| compound | space group | system | method | result |
|---|---|---|---|---|
| SnPb₃STeSe₂ | Pmm2 | -1% [100] uniaxial strain | PBEsol0 | calculated E_gap 1.2 eV |
| NbMo₂C₂ | R3̄m | - | r²SCAN+SOC | ΔE_f -0.3 eV atom⁻¹ |
| Ba₂AgAs | R3̄m | - | DFT-LDA | electron effective mass m* 0.24 m0 |
| caesium germanium bromide | Pnma | - | HSE | lowest Γ-point phonon frequency excluding acoustic modes (imaginary reported as negative) -84.74 cm⁻¹ |